{"compound": "tetragonal Fe₂Co₄ZnSi", "space_group": "P4/nmm", "system": "2/2 superlattice", "method": "DFT-PBEsol", "density of states within about 0.4 eV of the Fermi energy [states/eV per atom]": 0.554, "spin polarization near the Fermi level [%]": -23.04, "largest single-site spin moment (m_max) [μ_B]": 2.698, "MCA energy (positive for easy-axis anisotropy) [meV/atom]": 0.016, "E_MCA/V (easy axis positive) [MJ/m³]": 0.229, "atomic orbital magnetic moment (most magnetic element) [μ_B]": 0.052}
{"compound": "tetragonal NiPt₂Zn", "space_group": "P4/mmm", "method": "WC", "density of states within about 0.4 eV of the Fermi energy [states/eV per atom]": 0.972}
{"compound": "Y2Si3Ge3", "space_group": "C2/m", "system": "2 + 2 superlattice", "method": "DFT-HSE06", "density of states within about 0.4 eV of the Fermi energy [states/eV per atom]": 0.295}
{"compound": "1T-NbSe2", "space_group": "P-3m1", "method": "r2SCAN+D3(BJ)", "density of states within about 0.4 eV of the Fermi energy [states/eV per atom]": 0.522}
{"compound": "ω-Mo", "method": "DFT (LDA)", "density of states within about 0.4 eV of the Fermi energy [states/eV per atom]": 1.187}
{"compound": "orthorhombic Hf₃Ti₃Al₂", "space_group": "Pmm2", "system": "1/1 superlattice", "method": "DFT-r2SCAN", "density of states within about 0.4 eV of the Fermi energy [states/eV per atom]": 0.853}
{"compound": "tetragonal NiPtSi", "space_group": "P4/nmm", "method": "mBEEF", "density of states within about 0.4 eV of the Fermi energy [states/eV per atom]": 0.166}
{"compound": "orthorhombic MgRuZn", "space_group": "Amm2", "method": "DFT-r2SCAN", "density of states within about 0.4 eV of the Fermi energy [states/eV per atom]": 0.687}
{"compound": "orthorhombic YZrNi₂Al", "space_group": "Imm2", "method": "DFT (LDA)", "density of states within about 0.4 eV of the Fermi energy [states/eV per atom]": 0.937}
{"compound": "rhombohedral TiVN₂", "space_group": "R3̄m", "system": "4/4 superlattice", "method": "DFT-r2SCAN", "density of states within about 0.4 eV of the Fermi energy [states/eV per atom]": 0.637}
{"compound": "rhombohedral Nb₃Ta₂Mo₂", "space_group": "R3̄m", "method": "HISS", "density of states within about 0.4 eV of the Fermi energy [states/eV per atom]": 0.719}
{"compound": "orthorhombic Cu₃Al", "space_group": "Pmmn", "method": "r2SCAN+rVV10", "density of states within about 0.4 eV of the Fermi energy [states/eV per atom]": 0.291}